crystal	symmetry	functional	result
Ta7C3	P-3m1, #164	DFT (r2SCAN)	energy of formation -0.55 eV/atom
antifluorite Li2O(111)/rhombohedral NiBr2(0001)	-	r²SCAN+rVV10 with HSE06 band edges	valence offset (film less substrate) 1.38 eV; conduction offset (film less substrate) 4.76 eV
cubic NaBr(100)/rhombohedral InSe(0001)	-	r²SCAN+rVV10 with HSE06 band edges	valence offset (film less substrate) -1.20 eV; conduction offset (film less substrate) 3.01 eV
junction between In0.875Ga0.125As and Al0.625Ga0.375As0.5Sb0.5 on a (110) In0.375Al0.625As substrate	-	HSE06 + SOC	electron barrier from the first layer into the second 0.897 eV; hole barrier from the first layer into the second 0.0246 eV; calculated first layer's gap 0.418 eV; calculated second layer's gap 1.34 eV
Ce(001) on a fluorite-structured CaF2(110) substrate	-	r²SCAN+rVV10 with HSE06 band edges	electron barrier 2.39 eV
Nb2CS2/ML SnSe2	-	r²SCAN+rVV10	unrelaxed work of separation 0.266 J/m²; spacing 3.33 Å; work function of the contact 5.80 eV; change of vacuum level on adding the sheet -0.123 eV
film of hexagonal BeO(10-10) on α-SrBr2(100)	-	r²SCAN+rVV10	work of separation 0.620 J/m²; shortest distance across 2.29 Å; interface dipole -0.945 eV
Fm-3m YP(100) on P63mc InN(10-10)	-	r²SCAN+rVV10	shortest distance across 2.33 Å; interface dipole -0.540 eV